Computed values

Ge3Sn in P-3m1, -1.6% biaxial strain in the (0001) plane
functional: SevenNet-l3i5 (machine-learned potential)
ΔE vs. the undeformed cell: 3.621 meV/atom
mean in-plane normal stress in the tension-positive convention: -1.369 GPa

In2SrAs2 in P6_3/mmc, -3.6% strain along the [11-20] axis, no transverse cell relaxation
functional: DFT-PBEsol
ΔE vs. the undeformed cell: 11.29 meV/atom
uniaxial stress (tension positive): -3.650 GPa

tetragonal GeO2, under biaxial strain of +1.6% in the (001) plane
functional: DFT (LDA)
ΔE vs. the undeformed cell: 5.309 meV/atom
mean in-plane normal stress in the tension-positive convention: 5.919 GPa

PtIrMo6 in Pm-3, sheared by +2.25% between the [110] and [001] axes
functional: PET-OMat-S (machine-learned potential)
ΔE vs. the undeformed cell: 1.560 meV/atom
τ_shear: 1.453 GPa

MoW2Si6 in C222, under biaxial strain of +0.5% in the (010) plane
functional: PET-MAD-S 1.6 (machine-learned potential)
ΔE vs. the undeformed cell: 0.892 meV/atom
mean in-plane normal stress in the tension-positive convention: 2.205 GPa

MgI2 in R-3m, under biaxial strain of +3% in the (0001) plane
functional: PBE+D3(BJ)
ΔE vs. the undeformed cell: 10.06 meV/atom
mean in-plane normal stress in the tension-positive convention: 1.560 GPa

Zn4GeSiO8 in I-4, +1.5% strain along the [001] axis, no transverse cell relaxation
functional: SevenNet-l3i5+D3(BJ) (machine-learned potential)
ΔE vs. the undeformed cell: 1.400 meV/atom
uniaxial stress (tension positive): 2.481 GPa

WTi2VO8 in C2/m, +0.5% biaxial strain in the (010) plane
functional: PET-OMat-S (machine-learned potential)
ΔE vs. the undeformed cell: 0.542 meV/atom
mean in-plane normal stress in the tension-positive convention: 1.463 GPa

Ti2LaKO6 in P4/mmm, sheared by +1.2% between the [100] and [001] axes
functional: DFT (LDA)
ΔE vs. the undeformed cell: 0.573 meV/atom
τ_shear: 1.320 GPa

InScN2 in R-3m, under biaxial strain of +1% in the (0001) plane
functional: DFT-PBE
ΔE vs. the undeformed cell: 3.126 meV/atom
mean in-plane normal stress in the tension-positive convention: 3.986 GPa

Sb2Te3 in R-3m, under biaxial strain of +1% in the (0001) plane
functional: PET-MAD-S 1.6+D3(BJ) (machine-learned potential)
ΔE vs. the undeformed cell: 1.186 meV/atom
mean in-plane normal stress in the tension-positive convention: 0.564 GPa

NiCoSi4 in R-3m, under biaxial strain of +1% in the (0001) plane
functional: CHGNet 0.3.0 (machine-learned potential)
ΔE vs. the undeformed cell: 1.857 meV/atom
mean in-plane normal stress in the tension-positive convention: 2.057 GPa

NiPtFeMn in Pmmm, +2.4% [100] uniaxial strain
functional: SevenNet-l3i5 (machine-learned potential)
ΔE vs. the undeformed cell: 3.755 meV/atom
uniaxial stress (tension positive): 4.155 GPa

hexagonal NiMg2 in P6_222, under biaxial strain of +0.5% in the (11-20) plane
functional: MACE-MPA-0 (machine-learned potential)
ΔE vs. the undeformed cell: 0.322 meV/atom
mean in-plane normal stress in the tension-positive convention: 0.590 GPa

Al3P2As in P-3m1, under biaxial strain of +2% in the (0001) plane
functional: GFN1-xTB (tight binding)
ΔE vs. the undeformed cell: 5.151 meV/atom
mean in-plane normal stress in the tension-positive convention: 2.474 GPa

8H-SiC, (10-10)-plane biaxial strain: +1.6%, cell clamped out of plane
functional: EDIP (force field)
ΔE vs. the undeformed cell: 9.156 meV/atom
mean in-plane normal stress in the tension-positive convention: 8.672 GPa